monoclinic Ba3Ni4Ga2 (space group C2/m, #12) / r2SCAN / mean Bader basin volume (Ba): 28.8 Å³ / mean Bader basin volume (Ni): 20.1 Å³ / mean Bader basin volume (Ga): 21.6 Å³
monoclinic Rb2CaCe2Se6 (space group C2/m, #12) / r2SCAN+rVV10 / mean Bader basin volume (Rb): 29.6 Å³ / mean Bader basin volume (Ca): 14.2 Å³ / mean Bader basin volume (Ce): 19.6 Å³ / mean Bader basin volume (Se): 40.3 Å³
tetragonal TaNi9Ga2 (space group P4/mmm, #123) / r2SCAN / mean Bader basin volume (Ta): 12.1 Å³ / mean Bader basin volume (Ni): 11.3 Å³ / mean Bader basin volume (Ga): 11.1 Å³
orthorhombic K3NaO(NO2)2 (space group Immm, #71) / r2SCAN / mean Bader basin volume (K): 20.7 Å³ / mean Bader basin volume (Na): 10.6 Å³ / mean Bader basin volume (N): 12.4 Å³ / mean Bader basin volume (O): 18.6 Å³
rhombohedral AgZr4Se8 (space group R-3m, #166) / r2SCAN+rVV10 / mean Bader basin volume (Ag): 18.8 Å³ / mean Bader basin volume (Zr): 13.5 Å³ / mean Bader basin volume (Se): 32.1 Å³
monoclinic Tl2TiBr2Cl4 (space group C2/m, #12) / r2SCAN+rVV10 / mean Bader basin volume (Tl): 29.7 Å³ / mean Bader basin volume (Ti): 8.4 Å³ / mean Bader basin volume (Br): 31.7 Å³ / mean Bader basin volume (Cl): 27.7 Å³
tetragonal ScZr2Cu (space group P4mm, #99) / r2SCAN / mean Bader basin volume (Sc): 13.6 Å³ / mean Bader basin volume (Zr): 22.7 Å³ / mean Bader basin volume (Cu): 21.9 Å³
tetragonal Sr2Ag3Ga5 (space group P-4m2, #115) / r2SCAN / mean Bader basin volume (Sr): 19.7 Å³ / mean Bader basin volume (Ag): 23.9 Å³ / mean Bader basin volume (Ga): 21.4 Å³
Rb2BaCdSb2 (space group Pmc21) / r2SCAN+rVV10 / mean Bader basin volume (Rb): 30.5 Å³ / mean Bader basin volume (Ba): 29.8 Å³ / mean Bader basin volume (Cd): 27.8 Å³ / mean Bader basin volume (Sb): 51.5 Å³
LaCu6Zn6 (space group Immm) / r2SCAN / mean Bader basin volume (La): 20.5 Å³ / mean Bader basin volume (Cu): 13.7 Å³ / mean Bader basin volume (Zn): 14.3 Å³
tetragonal Co4Cu (space group I4/m, #87) / r2SCAN / mean Bader basin volume (Co): 10.9 Å³ / mean Bader basin volume (Cu): 10.9 Å³
tetragonal MnCo2NiN (space group P4/mmm, #123) / r2SCAN / mean Bader basin volume (Mn): 10.0 Å³ / mean Bader basin volume (Co): 10.7 Å³ / mean Bader basin volume (Ni): 13.6 Å³ / mean Bader basin volume (N): 8.0 Å³
orthorhombic Y2RhPt5 (space group Pbam, #55) / r2SCAN / mean Bader basin volume (Y): 12.2 Å³ / mean Bader basin volume (Rh): 16.7 Å³ / mean Bader basin volume (Pt): 19.0 Å³
Cs2Ac2IrO7 (space group R-3c) / r2SCAN / mean Bader basin volume (Cs): 28.4 Å³ / mean Bader basin volume (Ac): 22.2 Å³ / mean Bader basin volume (Ir): 10.5 Å³ / mean Bader basin volume (O): 14.2 Å³
V8CN2 (space group C2/m) / r2SCAN / mean Bader basin volume (V): 11.6 Å³ / mean Bader basin volume (C): 10.6 Å³ / mean Bader basin volume (N): 9.9 Å³
monoclinic C7H14CuN4S2 (space group P21, #4) / r2SCAN+rVV10 / mean Bader basin volume (Cu): 11.2 Å³ / mean Bader basin volume (C): 9.0 Å³ / mean Bader basin volume (N): 14.2 Å³ / mean Bader basin volume (H): 5.9 Å³ / mean Bader basin volume (S): 29.6 Å³
monoclinic RbZnIBr2 (space group P21/m, #11) / r2SCAN+rVV10 / mean Bader basin volume (Rb): 30.4 Å³ / mean Bader basin volume (Zn): 14.0 Å³ / mean Bader basin volume (I): 56.9 Å³ / mean Bader basin volume (Br): 38.0 Å³
orthorhombic Zr6Co2Ru (space group Immm, #71) / r2SCAN / mean Bader basin volume (Zr): 17.3 Å³ / mean Bader basin volume (Co): 19.1 Å³ / mean Bader basin volume (Ru): 28.6 Å³
triclinic C10H9N3 (space group P-1, #2) / r2SCAN+rVV10 / mean Bader basin volume (C): 9.8 Å³ / mean Bader basin volume (H): 6.1 Å³ / mean Bader basin volume (N): 18.6 Å³
Y2Pt2In (space group P4/mbm) / r2SCAN / mean Bader basin volume (Y): 14.8 Å³ / mean Bader basin volume (Pt): 27.2 Å³ / mean Bader basin volume (In): 26.0 Å³
tetragonal Sr3Al2O6 (space group I4/mmm, #139) / r2SCAN / mean Bader basin volume (Sr): 15.6 Å³ / mean Bader basin volume (Al): 3.7 Å³ / mean Bader basin volume (O): 14.6 Å³
monazite-type CaSO4 (space group P21/c) / r2SCAN / mean Bader basin volume (Ca): 11.8 Å³ / mean Bader basin volume (S): 3.4 Å³ / mean Bader basin volume (O): 14.0 Å³
TaNiRhPt (space group I-4m2) / r2SCAN / mean Bader basin volume (Ta): 12.1 Å³ / mean Bader basin volume (Ni): 11.3 Å³ / mean Bader basin volume (Rh): 15.4 Å³ / mean Bader basin volume (Pt): 17.8 Å³
orthorhombic BaTe2O6 (space group Cmcm, #63) / r2SCAN / mean Bader basin volume (Ba): 25.2 Å³ / mean Bader basin volume (Te): 12.2 Å³ / mean Bader basin volume (O): 13.8 Å³